Computed values

When Mo on Al's site in alpha-Al2O3 (space group R-3c) (net spin 1 μB at charge -2 and 0 μB at charge -3) is calculated with HISS (remark: such values missed their lab check), the emission FWHM at 0 K for hole capture in charge state -3 is 0.73 eV.

When As on Si's site next to Cl on C's site in 4H-SiC (space group P63mc) (on the hexagonal site of Si and the quasi-cubic site of C, net spin 0 μB at charge +2 and 1 μB at charge +1, in a metastable form at charge +1) is calculated with HISS (remark: such values missed their lab check), the spectral width of the emission at T = 0 K (e⁻ capture, initial q = +2) is 0.27 eV and the emission FWHM at 0 K for hole capture in charge state +1 is 0.49 eV.

When Os on Ga's site in beta-Ga2O3 (space group C2/m) (on the Ga site with 6 O neighbours at a mean 2.00 Å, net spin 3 μB at charge +2 and 2 μB at charge +1) is calculated with HISS (remark: such values missed their lab check), the spectral width of the emission at T = 0 K (e⁻ capture, initial q = +2) is 0.56 eV.

We ran r2SCAN meta-GGA on a boron-vacancy complex (B_C–Va_C) in carbon (C) (space group #227) (net magnetization 2 μB (q = -1), 1 μB (q = -2)) (remark: the pair isn't bound at some charges; such values missed their lab check) and found that its spectral width of the emission at T = 0 K (e⁻ capture, initial q = -1) is 0.22 eV and its emission FWHM at 0 K for hole capture in charge state -2 is 0.26 eV.

We ran DD-r²SCAN on Ge on Si's site next to a vacancy of O in alpha-quartz SiO2 (space group P3221) (net spin 1 μB at charge -1 and 0 μB at charge -2) (remark: the same atoms are lower as another defect; such values missed their lab check) and found that its emission FWHM at 0 K for hole capture in charge state -2 is 0.59 eV.

We ran DD-r²SCAN on a selenium-for-oxygen substitution in c-indium(III) oxide (M_tot = 1 μ_B at q = +3, M_tot = 0 μ_B at q = +2, metastable state at q = +2) (remark: it has rearranged away from the named sites; one charge is never the lowest (negative U); such values missed their lab check) and found that its spectral width of the emission at T = 0 K (e⁻ capture, initial q = +3) is 0.45 eV.

When Ta on Al's site in wurtzite AlN (space group P63mc) (net spin 0 μB at charge +2 and 1 μB at charge +1) is calculated with HSE06 hybrid DFT (remark: such values missed their lab check), the spectral width of the emission at T = 0 K (e⁻ capture, initial q = +2) is 0.47 eV and the emission FWHM at 0 K for hole capture in charge state +1 is 0.50 eV.

We ran HISS on a germanium-for-cadmium substitution in cubic cadmium telluride (net magnetization 0 μB (q = +2), 1 μB (q = +1)) (remark: such values missed their lab check) and found that its spectral width of the emission at T = 0 K (e⁻ capture, initial q = +2) is 0.19 eV and its emission FWHM at 0 K for hole capture in charge state +1 is 0.17 eV.

We ran HSE06 hybrid DFT on a copper-for-indium substitution in zinc-blende indium phosphide (space group #216) (net magnetization 1 μB (q = -1), 0 μB (q = -2)) (remark: such values missed their lab check) and found that its spectral width of the emission at T = 0 K (e⁻ capture, initial q = -1) is 0.12 eV and its emission FWHM at 0 K for hole capture in charge state -2 is 0.11 eV.

When a tin-for-magnesium substitution in periclase (magnesium oxide) (net magnetization 0 μB (q = +2), 1 μB (q = +1)) is calculated with DD-r²SCAN (remark: one charge is never the lowest (negative U); such values missed their lab check), the spectral width of the emission at T = 0 K (e⁻ capture, initial q = +2) is 0.73 eV and the emission FWHM at 0 K for hole capture in charge state +1 is 0.88 eV.

We ran HISS on the scandium-vacancy pair (Sc_Hf–Va_O) in m-hafnia (O site, CN = 3 (Hf), d_avg = 2.08 Å, M = 1 μB (q = 0), 0 μB (q = -1), metastable at q = -1) (remark: the host also self-traps holes; such values missed their lab check) and found that its emission FWHM at 0 K for hole capture in charge state -1 is 0.51 eV.

We ran HISS on the arsenic-silicon pair (As_Si–Si_i) in c-silicon (net magnetization 1 μB (q = 0), 0 μB (q = -1)) (remark: it has rearranged away from the named sites; such values missed their lab check) and found that its emission FWHM at 0 K for hole capture in charge state -1 is 0.02 eV.

When the germanium-germanium pair (Ge_Si–Ge_Si) in beta-silicon nitride (space group #176) (M_tot = 1 μ_B at q = -1, M_tot = 0 μ_B at q = -2, metastable state at q = -2) is calculated with HISS (remark: one charge is never the lowest (negative U); such values missed their lab check), the emission FWHM at 0 K for hole capture in charge state -2 is 0.68 eV.

We ran HISS on an indium-vacancy complex (In_Ge–Va_Ge) in germanium-I (net magnetization 1 μB (q = 0), 0 μB (q = -1)) (remark: it has rearranged away from the named sites; the spin is unsure; such values missed their lab check) and found that its spectral width of the emission at T = 0 K (e⁻ capture, initial q = 0) is 0.05 eV and its emission FWHM at 0 K for hole capture in charge state -1 is 0.05 eV.

We ran DD-r²SCAN on a technetium-for-germanium substitution in rutile germania (net magnetization 3 μB (q = 0), 2 μB (q = -1)) (remark: such values missed their lab check) and found that its emission FWHM at 0 K for hole capture in charge state -1 is 0.57 eV.

We ran DD-r²SCAN on an iron-for-zirconium substitution in monoclinic zirconium dioxide (space group #14) (net magnetization 4 μB (q = 0), 5 μB (q = -1)) (remark: the spin is unsure; such values missed their lab check) and found that its spectral width of the emission at T = 0 K (e⁻ capture, initial q = 0) is 0.61 eV.